Computed values

VTiN (#156)
functional: HSE06
elastic constant C13: 111.5 GPa
elastic constant C33: 508.6 GPa
elastic constant C44: 95.81 GPa
Poisson's ratio (Hill average): 0.290
longitudinal speed of sound in a polycrystal: 8.462 km/s
transverse speed of sound in a polycrystal: 4.604 km/s

ZnCo₄Cr₃ (#166)
functional: PBEsol
elastic constant C13: 134.0 GPa
elastic constant C33: 430.9 GPa
elastic constant C44: 80.28 GPa
largest spin moment on one atom: 1.350 μB
Poisson's ratio (Hill average): 0.329
longitudinal speed of sound in a polycrystal: 6.484 km/s

NiRh₃ (#187)
functional: PBEsol
remark: not the ground state; doubtful
elastic constant C13: 189.5 GPa
elastic constant C33: 451.8 GPa
elastic constant C44: 77.94 GPa
Drude plasma energy (mean over directions): 6.612 eV
Drude plasma energy (in the basal plane): 6.561 eV
Drude plasma energy (along c): 6.712 eV

Cd₂BeS₂Se (#119)
functional: PBEsol
elastic constant C13: 58.17 GPa
elastic constant C33: 98.04 GPa
elastic constant C44: 26.13 GPa
Poisson's ratio (Hill average): 0.348
longitudinal speed of sound in a polycrystal: 4.497 km/s
transverse speed of sound in a polycrystal: 2.170 km/s

TlBa₂CsI₆ (#146)
functional: PBEsol
elastic constant C13: 10.48 GPa
elastic constant C33: 11.98 GPa
elastic constant C44: 3.50 GPa
Poisson's ratio (Hill average): 0.400
longitudinal speed of sound in a polycrystal: 1.899 km/s
transverse speed of sound in a polycrystal: 0.774 km/s

YScHf (I4mm)
functional: PBEsol
elastic constant C13: 49.24 GPa
elastic constant C33: 82.66 GPa
elastic constant C44: 40.71 GPa
Drude plasma energy (mean over directions): 3.280 eV
Drude plasma energy (in the basal plane): 3.577 eV
Drude plasma energy (along c): 2.585 eV

ZnTiN2 (I-42d)
functional: PBEsol
elastic constant C13: 149.3 GPa
elastic constant C33: 228.5 GPa
elastic constant C44: 80.41 GPa
Poisson's ratio (Hill average): 0.347
longitudinal speed of sound in a polycrystal: 7.071 km/s
transverse speed of sound in a polycrystal: 3.418 km/s

AlIn₂P₂As (#119)
functional: PBEsol
elastic constant C13: 54.00 GPa
elastic constant C33: 95.36 GPa
elastic constant C44: 43.49 GPa
Poisson's ratio (Hill average): 0.291
Vickers hardness (empirical estimate): 5.065 GPa
longitudinal speed of sound in a polycrystal: 5.052 km/s

ScCuTe₂ (#122)
functional: PBEsol
elastic constant C13: 48.41 GPa
elastic constant C33: 56.20 GPa
elastic constant C44: 8.92 GPa
Poisson's ratio (Hill average): 0.441
longitudinal speed of sound in a polycrystal: 3.439 km/s
transverse speed of sound in a polycrystal: 1.119 km/s

ZnMnSi (#129)
functional: PBEsol
remark: not the ground state
elastic constant C13: 81.21 GPa
elastic constant C33: 292.6 GPa
elastic constant C44: 28.72 GPa
largest spin moment on one atom: 1.767 μB
Poisson's ratio (Hill average): 0.333
longitudinal speed of sound in a polycrystal: 5.830 km/s

PtZnLa₂O₆ (#148)
functional: PBEsol
elastic constant C13: 121.6 GPa
elastic constant C33: 224.0 GPa
elastic constant C44: 54.78 GPa
Poisson's ratio (Hill average): 0.361
longitudinal speed of sound in a polycrystal: 5.273 km/s
transverse speed of sound in a polycrystal: 2.457 km/s

NbNiTe (#156)
functional: r2SCAN+rVV10
elastic constant C13: 104.6 GPa
elastic constant C33: 104.6 GPa
elastic constant C44: 38.71 GPa
Poisson's ratio (Hill average): 0.369
longitudinal speed of sound in a polycrystal: 4.365 km/s
transverse speed of sound in a polycrystal: 1.986 km/s